| formula | symmetry | functional | result |
|---|---|---|---|
| Ca₆Al₂O | C2/m, #12 | r²SCAN | electrons per atom (filled shells, Al 3p) 3.7; band centre from the Fermi level (filled shells, Al 3p) -0.99 eV; electrons per atom (filled shells, O 2p) 5.4; band centre from the Fermi level (filled shells, O 2p) -5.21 eV |
| La₂Mg₅ | Ibam, #72 | r²SCAN | resistivity times mean free path along worst axis 50.1 ×10⁻¹⁶ Ω m² |
| MoIr₂Pt | Ama2, #40 | r²SCAN | energy of formation -0.27 eV/atom |
| Zr₂CSe | R3̄m, #166 | r²SCAN | plasma frequency 2.52 eV; rms Fermi velocity 4.08 ×10⁵ m/s; resistivity times mean free path 35.8 ×10⁻¹⁶ Ω m²; lowest plasma frequency 0.94 eV; highest plasma frequency 3.01 eV; resistivity times mean free path along best axis 25.8 ×10⁻¹⁶ Ω m² |
| Am4Cm6O19 | Cm | r²SCAN | mean Bader charge (Am) 2.39 e; mean Bader charge (Cm) 2.24 e; mean Bader charge (O) -1.21 e |
| Y₄PdBi | P2₁/m, #11 | r²SCAN | quadrupole coupling size (Bi) 209 MHz; highest NQR line (Bi) 34.8 MHz |
| Sb₂AsSe | Cm, #8 | r2SCAN+rVV10 | reflectance (450 nm) 61 %; reflectance (550 nm) 61 %; reflectance (633 nm) 59 %; reflectance (650 nm) 59 % |
| FrNp2O7 | P2/m | r²SCAN | net moment 0.00 μB/atom |
| Al(SO4)F | C2/c | HSE06 | theoretical band gap 8.41 eV |
| RbK₂GaAs₂ | Ibam, #72 | r2SCAN+rVV10 | electron mass (along a) 0.14 m_e; electron mass (along c) 0.17 m_e; electron mass (along b) 0.18 m_e |
| Pb2UO2(PO4)2 | P-1 | r²SCAN | distance to the next valence band 0.11 eV |
| Ba2NiRhO6 | Fm-3m | r2SCAN+U | electrons per atom (filled shells, Ba 5p) 5.9; band centre from the valence band top (filled shells, Ba 5p) -10.27 eV; electrons per atom (filled shells, Ni 3d) 8.1; band centre from the valence band top (filled shells, Ni 3d) -3.28 eV; electrons per atom (filled shells, Rh 4d) 6.5; band centre from the valence band top (filled shells, Rh 4d) -4.71 eV |